{"formula": "InGaZnO4 in the amorphous state", "case": "O atom (bonded to 3 In; 3.67 Å from the defect) at an O vacancy holding two H (charge +2; as one H on metal and a hydroxyl; the missing O was bonded to 2 In, 1 Ga and 1 Zn; nearest metals Ga at 2.0 Å, In at 2.2 Å, Zn at 2.5 Å, In at 2.5 Å and Zn at 3.2 Å)", "xc": "r2SCAN", "remark": "not checked against measurements; a learned potential made the glass; without the cell's charged background, about 0.2 eV higher per unit of positive charge; with the core hole its sign may differ", "initial-state O 1s binding-energy shift (relative to its element's mean in the defect-free film) [eV]": -0.19, "initial-state O 1s binding-energy shift (relative to the same atom without the defect) [eV]": 0.12}